Relaxed structures from a DFT study of the aqueous cleavage of the Sn-O bond of Sn(CH3)(OH)2-OSn(OH)2CH3 (a cluster model of a tin-oxo resist) by HF2⁻; 3 further explicit waters

They can include metastable forms and fragments. Learned potentials proposed many of the starting structures.

An intermediate (2 C, 2 F, 17 H, 8 O and 2 Sn atoms, charge -1, singlet), relaxed in B3LYP-D4 in a continuum of water:
31
pbc="F F F"
C 0.437 -3.625 -0.603
Sn 0.309 -1.69 0.316
O -1.288 -1.85 1.627
O 1.796 -1.717 1.747
O 0.228 0.361 0.745
Sn -0.03 2.325 -0.244
C 1.423 3.214 1.057
O -1.527 1.417 -1.359
O 1.273 1.612 -1.738
F -1.618 2.647 1.107
F -0.477 4.062 -1.271
O -2.952 0.349 1.801
O -1.211 -1.092 -1.283
O 1.807 -0.833 -1.201
H 1.23 -4.201 -0.106
H -0.531 -4.131 -0.481
H 0.668 -3.503 -1.67
H -1.798 -2.656 1.456
H 2.091 -2.627 1.903
H 1.224 4.292 1.134
H 1.349 2.747 2.049
H 2.424 3.044 0.637
H -2.388 1.633 -0.971
H 0.853 1.634 -2.611
H 0.343 0.489 1.699
H -2.329 -0.413 1.711
H -2.435 1.146 1.552
H 1.61 0.147 -1.46
H -0.941 -1.373 -2.172
H -1.372 -0.072 -1.34
H 1.833 -1.337 -2.03

An intermediate (2 C, 2 F, 17 H, 8 O and 2 Sn atoms, charge -1, singlet), relaxed in B3LYP-D4 in a continuum of water:
31
pbc="F F F"
C -0.329 -2.348 2.531
Sn -0.633 -0.384 1.772
O -2.453 0.515 1.704
O -0.006 0.746 3.377
O 0.644 0.482 0.485
Sn 1.764 -0.429 -0.877
C 3.397 0.461 -1.9
O -0.076 3.069 0.056
O 0.787 -2.14 -1.367
F 2.823 -1.476 0.541
F -2.084 0.23 -2.052
O 0.357 0.519 -2.417
O -2.721 2.216 -0.437
O -1.548 -1.413 -0.145
H 0.212 -2.275 3.483
H -1.31 -2.82 2.676
H 0.258 -2.911 1.793
H -2.688 1.665 0.383
H 0.013 1.691 3.16
H 3.308 1.549 -1.787
H 4.33 0.094 -1.455
H 3.327 0.178 -2.959
H -1.022 2.906 -0.157
H 1.219 -2.899 -0.943
H -2.525 1.546 -1.138
H -0.654 0.397 -2.287
H 0.552 0.267 -3.333
H -0.79 -1.875 -0.587
H 0.265 2.154 0.213
H -2.569 1.039 2.513
H -1.846 -0.759 -0.846

The products' complex (2 C, 2 F, 17 H, 8 O and 2 Sn atoms, charge -1, singlet), relaxed in B3LYP-D4 in a continuum of water:
31
pbc="F F F"
C -2.578 -3.137 1.21
Sn -0.817 -1.999 0.853
O 0.23 -2.015 -0.866
O -2.356 -0.623 -0.469
O -0.376 -0.303 1.842
Sn 0.269 2.208 -1.118
C 0.337 3.951 -2.331
O -0.724 2.152 0.645
O 1.049 0.441 -1.706
F -1.494 1.401 -1.89
F 2.028 2.494 -0.023
O 0.529 -3.139 1.903
O 2.3 0.329 1.65
O 2.898 -1.923 0.102
H -2.356 -3.88 1.987
H -2.863 -3.634 0.272
H -3.376 -2.457 1.536
H 0.388 -1.096 -1.2
H -2.015 0.138 -1.01
H 0.658 3.652 -3.338
H -0.671 4.385 -2.362
H 1.054 4.656 -1.89
H -3.062 -0.251 0.082
H 1.965 0.361 -1.394
H -0.647 0.518 1.364
H 1.439 -2.897 1.666
H -0.217 2.625 1.324
H 2.765 -1.109 0.642
H 1.348 0.082 1.769
H 2.269 1.125 1.076
H 2.023 -2.052 -0.327

The reactants' complex (2 C, 2 F, 17 H, 8 O and 2 Sn atoms, charge -1, singlet), relaxed in B3LYP-D4 in a continuum of water:
31
pbc="F F F"
C 0.366 -3.913 0.901
Sn 0.57 -1.801 0.876
O 2.504 -1.464 0.363
O 0.745 1.654 0.994
O -0.167 -0.659 -0.668
Sn -0.775 1.417 -0.701
C -0.97 3.547 -0.756
O 1.113 1.471 -1.997
O -2.158 0.797 0.724
F 0.998 -0.901 -2.849
F 2.911 1.223 -0.202
O -1.896 0.914 -2.342
O -1.72 -1.625 1.498
O 0.686 -0.564 2.48
H -0.369 -4.189 0.133
H 1.347 -4.355 0.682
H 0.012 -4.21 1.897
H 2.67 -0.515 0.158
H 1.678 1.538 0.606
H 0.033 3.992 -0.799
H -1.49 3.876 0.155
H -1.55 3.826 -1.646
H 1.136 0.581 -2.481
H -2.251 1.441 1.443
H 1.908 1.426 -1.379
H 0.675 0.929 1.676
H -1.94 -0.047 -2.462
H -0.108 -0.63 3.035
H 0.318 -0.861 -1.554
H -1.984 -0.678 1.23
H -2.291 -2.22 0.986
